DFT results

Within DD-r²SCANH, orthorhombic SnBaF4 (Amm2) (on the lattice of BaGeF4) is found to have a calculated bandgap energy of 5.63 eV.

Within rVV10, hexagonal VSTe (P-6m2) is found to have a calculated bandgap energy of 0.00 eV.

orthorhombic AlGaAs2 (Pmc2_1) was studied in DFT-HSE06, where its calculated bandgap energy equals 1.76 eV.

Within HSEsol, RhIrNi2Al4 (Pmm2) is found to have a calculated bandgap energy of 0.00 eV.

rhombohedral BiMg2N (R-3m) was studied in HSE12+SOC, where its calculated bandgap energy equals 0.00 eV.

orthorhombic Mg5STe4 (Imm2) was studied in MS2, where its calculated bandgap energy equals 2.61 eV.

orthorhombic VWGeSi3 (Amm2) was studied in DFT-r2SCAN, where its calculated bandgap energy equals 0.00 eV.

trigonal Bi2O2S (P-3m1) (+2% biaxial strain in the (0001) plane) was studied in SOGGA11, where its calculated bandgap energy equals 1.61 eV.

monoclinic TaZrHfN3 (C2/c) was studied in vdW-DF3-opt2, where its calculated bandgap energy equals 0.00 eV.

Within DFT-HSE06, orthorhombic Ta6CN5 (Amm2) is found to have a calculated bandgap energy of 0.00 eV.

cubic Rh6Gd2BC (Fm-3m) was studied in PBEsol+DMFT (remark: 4f levels left out), where its calculated bandgap energy equals 0.00 eV.

Within optB88-vdW, rhombohedral Al2GaInN4 (R3m) (-3.6% biaxial strain in the (0001) plane) is found to have a calculated bandgap energy of 0.99 eV.

triclinic CdAgKSeS (P-1) was studied in RS-DDH, where its calculated bandgap energy equals 3.14 eV.

Within N12-SX, hexagonal SrLiP (P6_3/mmc) is found to have a calculated bandgap energy of 2.00 eV.

orthorhombic PbSnNi6 (Cmmm) was studied in HISS+SOC, where its calculated bandgap energy equals 0.00 eV.

Within revTPSS, tetragonal NiLiP (P4/nmm) (remark: doubtful: the cell isn't fully relaxed) is found to have a calculated bandgap energy of 0.00 eV.